Calculated properties

Within HSE06 on r2SCAN geometries, an O atom (bonded to 2 In and 2 Zn; 3.70 Å from the defect) at an O vacancy holding two H (charge +2; as one H on metal and a hydroxyl; the missing O was bonded to 2 In, 1 Ga and 1 Zn; nearest metals In at 2.0 Å, Zn at 2.1 Å, Ga at 2.3 Å, In at 2.8 Å and Zn at 3.2 Å) in amorphous form of InGaZnO$_4$ (remark: such values missed their lab check; a learned potential made the glass) is found to have a ¹⁷O quadrupole coupling constant (C_Q) of -3.23 MHz.

Within r2SCAN on r2SCAN+rVV10 geometries, a C atom (bonded to H and 2 C) of intact adsorbed acetylacetone (enol) on non-crystalline HfO$_2$ carrying 6.7 OH per nm² of surface (coverage 0.84 per nm²) (remark: one small patch, and a learned potential made the glass) is found to have a Bader charge on C in the ground state of 0.06 e, a final-state Bader charge of C, including the core-hole charge of -1.23 e and an increase in the adsorbate's Bader electron population with the core hole (an overestimate of the charge transfer) of 0.11.

Vanadium on a lattice site in bcc Fe [Im$\bar{3}$m] was studied in RPBE (remark: this method missed its lab check), where its Ω$_{rel}$ equals 3.1 Å3, its formation energy sensitivity to equibiaxial tensile strain in the (110) plane, ∂E$_{form}$/∂ε equals -38 meV/% and its dE_f/dε (uniaxial stress ∥ [100], tensile ε > 0) equals -10 meV/%.

Within r2SCAN-D4//ωB97X-D3(BJ), the gas-phase dissociative electron attachment e⁻ + Pd(acac)2 → Pd(acac)⁻ + acac (acac: acetylacetonato) (remark: not checked against measurements) is found to have a thermodynamic threshold energy at 0 K of 3.19 eV.

the gas-phase oxidative addition Ir(MeCp) + HI → IrH(MeCp)I was studied in ωB97X-D3(BJ), where its ΔS$_{act}$ at 298 K and 1 bar (triplet PES, separated reactants as reference) equals -130.0 J/(mol K) and its ZPE correction to ΔH‡ (triplet surface, relative to separated reactants) equals 1.9 kJ mol⁻¹.

Within DFT-HSE06, Zr$_2$NiAs$_2$ [P6$_3$/mmc] (r2SCAN structure) is found to have an a-axis ρ₀λ figure of merit in the constant-mean-free-path approximation of 45.1 ×10⁻¹⁶ Ω m², a (ρ₀λ)_c, constant mean free path of 43.8 ×10⁻¹⁶ Ω m² and a constant-mean-free-path ρλ (harmonic mean over the three principal axes) of 44.6 ×10⁻¹⁶ Ω m².

Within harmonic transition-state theory on r2SCAN+rVV10//rev-vdW-DF2, H$_2$* + O* → OH* + H* on Ru(10$\bar{1}$5) (remark: the same calculation in rev-vdW-DF2 missed its lab check on barriers) is found to have a base-10 logarithm of the per-site forward rate constant in s⁻¹ at 200 °C and unit coverages of 2.1, a base-10 logarithm of the per-site forward rate constant in s⁻¹ at 300 °C and unit coverages of 3.8, a base-10 logarithm of the per-site forward rate constant in s⁻¹ at 400 °C and unit coverages of 5.0 and a log10 of the backward rate constant in site⁻¹ s⁻¹ at 300 °C and unit coverages of 2.3.

A Cl interstitial (Cl$_{\mathrm{i}}$) in Al$_3$Sc [Pm$\bar{3}$m] (under 1 bar of Cl2, if no compound forms) was studied in r2SCAN+rVV10 on rescaled r2SCAN geometries (remark: not checked against measurements), where its common logarithm of the equilibrium Cl-to-host atom ratio in solid solution at 100 °C equals -47.3, its common logarithm of the equilibrium Cl-to-host atom ratio in solid solution at 400 °C equals -27.7 and its common logarithm of the equilibrium Cl-to-host atom ratio in solid solution at 800 °C equals -18.6.

An O atom (bonded to 3 In and 1 Zn; 3.71 Å from the defect) at an O vacancy (charge +2; the missing O was bonded to 3 In; nearest metals In at 2.3 Å, In at 2.5 Å, In at 3.0 Å, In at 3.2 Å and In at 3.3 Å) in In-Ga-Zn oxide (amorphous, 5:1:6 metal atomic ratio) was studied in LAK on r2SCAN geometries (remark: such values missed their lab check; a learned potential made the glass; includes a lasting rearrangement of the glass), where its ¹⁷O quadrupole coupling constant (C_Q) equals -1.22 MHz.

a pair of neutral Na and Rb atoms in vacuum (lowest electronic state found, classical scattering by the repulsive part of the potential, by centre-of-mass energy) was studied in scalar-relativistic r2SCAN (remark: not checked against measurements), where its transport cross section at 100 eV equals 3.43 Å², its transport cross section at 300 eV equals 1.88 Å², its transport cross section at 1000 eV equals 0.924 Å² and its transport cross section at 3000 eV equals 0.416 Å².

one Ti atom on free-standing monolayer h-BN with a Stone-Wales defect (where it lands from below) was studied in r2SCAN+rVV10 (remark: this method missed its lab check; the atom heals the defect), where its height above the mid-plane of the sheet equals -1.70 Å.

Within r2SCAN+rVV10, the etch step Cl2(g) → Cl (held as an anion, near the surface but with no covalent bond to it) + Cl (on 1 Se) (Cl2 breaking its Cl-Cl bond) on monolayer MoSe2 (1.51 nm² cell) is found to have a Cl···Cl separation in the transition state, a bond that is broken of 3.21 Å and a lower bound on the barrier's imaginary frequency along the reaction coordinate at the transition state of 91 cm⁻¹.